Crystal	Method	Remark	Result
Zn₀.₇₅Mg₀.₂₅O–ZnO heterointerface on In₀.₃₁₂₅Al₀.₆₈₇₅N(10−10)	HSE06+SOC	-	conduction band step from Zn0.75Mg0.25O to ZnO -0.311 eV; calculated bandgap of Zn0.75Mg0.25O 3.02 eV; calculated bandgap of ZnO 2.47 eV
In₀.₈₁₂₅Ga₀.₁₈₇₅As₀.₅P₀.₅–InP heterointerface on InP(001)	HSE06+SOC	-	conduction band step from In₀.₈₁₂₅Ga₀.₁₈₇₅As₀.₅P₀.₅ to InP 0.184 eV; valence band step from InP to In₀.₈₁₂₅Ga₀.₁₈₇₅As₀.₅P₀.₅ 0.262 eV; calculated bandgap of In₀.₈₁₂₅Ga₀.₁₈₇₅As₀.₅P₀.₅ 0.938 eV; calculated bandgap of InP 1.38 eV
Ge/Si0.78125Ge0.09375Sn0.125 on Ge(001)	HSE06+SOC	-	conduction band step from Ge to Si₀.₇₈₁₂₅Ge₀.₀₉₃₇₅Sn₀.₁₂₅ -0.407 eV; valence band step from Si₀.₇₈₁₂₅Ge₀.₀₉₃₇₅Sn₀.₁₂₅ to Ge 0.396 eV; calculated bandgap of Ge 0.716 eV; calculated bandgap of Si₀.₇₈₁₂₅Ge₀.₀₉₃₇₅Sn₀.₁₂₅ 0.705 eV
InSb0.3125As0.6875–Al0.9375In0.0625Sb heterointerface on Al0.9375In0.0625Sb(001)	HSE06+SOC	a layer has next to no gap	conduction band step from InSb0.3125As0.6875 to Al0.9375In0.0625Sb 1.40 eV; valence band step from Al0.9375In0.0625Sb to InSb0.3125As0.6875 0.112 eV; calculated bandgap of Al0.9375In0.0625Sb 1.52 eV